Calculated properties

At the SG4 level, YSeF [Pnma] shows a theoretical bandgap energy of 2.38 eV. According to DFT-r2SCAN, GaHgAg2F6 [C2/m] has a mean density of states in a window of roughly ±0.2 eV centred on E_F of 0.237 states/eV per atom. At the evGW0@r2SCAN level, Mg3S2Se [Immm] shows a theoretical bandgap energy of 3.91 eV. At the DFT-HSE06 level, Cu2NiLa [R-3m] shows a mean density of states in a window of roughly ±0.2 eV centred on E_F of 0.706 states/eV per atom and a mean magnitude of the group velocity on the Fermi surface of 3.579 10⁵ m/s. At the DFT-PBEsol level, GaMg2NaO4 [I-42m] shows an atomic volume of 12.4 Å³/atom. At the PBEsol+D3(BJ) level, CsSnSbBr6 [P312] (remark: doubtful: it includes the strain energy of another functional's geometry) shows a ΔE_f of -1.16 eV per atom. According to DFT-HSE06, CdZnSn2As4 [I-4] has a theoretical bandgap energy of 0.45 eV. According to PET-MAD-S 1.6 (machine-learned potential), Al3GaSb4 [R3m] has an atomic volume of 29.4 Å³/atom. At the PET-OMat-S (machine-learned potential) level, InCuCoTi [F-43m] shows a Hill shear modulus of 36.07 GPa, a VRH Young's modulus of 99.19 GPa, a C11 of 156.8 GPa, a C12 of 120.0 GPa, a C44 of 56.47 GPa and a Hill-averaged Poisson ratio of 0.375. At the PET-OMAD-S (machine-learned potential) level, Mg4CdSSe4 [Imm2] shows a ΔE_f of -1.12 eV per atom. According to DFT-r2SCAN, hafnium germanate [Cmmm] has a unit-cell parameter a of 6.486 angstrom, a unit-cell edge length b of 6.624 angstrom, a c-axis lattice parameter of 3.044 angstrom, a D_calc of 8.001 g/cc and a mean NN distance of 1.932 angstrom. At the DFT-r2SCAN level, HgRbF [P4/nmm] (remark: doubtful) shows a hole effective mass (harmonic mean over directions) of 0.957 m0. According to MS-B86bl, NiIrLa [Imma] (remark: doubtful: it includes the strain energy of another functional's geometry) has a ΔE_f of -0.52 eV per atom. According to SevenNet-0 (machine-learned potential), Al2ZnTa [I-4m2] has a frequency of the lowest Γ-point optical mode (negative values denote imaginary frequencies) of 102.8 1/cm. According to vdW-DF3-opt2, BeMgGe2P4 [I-4] (biaxial ε_∥ = -1.2%, (001) plane) has a theoretical bandgap energy of 1.08 eV. According to PBEsol+DMFT, WNbSiC3 [P3m1] (biaxial ε_∥ = -0.8%, (10-10) plane) has a largest long-lived d-shell local moment in the paramagnetic state of 0.037 μB, a maximum short-time (τ = 0) d-shell moment of 1.620 μB and a m*/m_band of 1.029.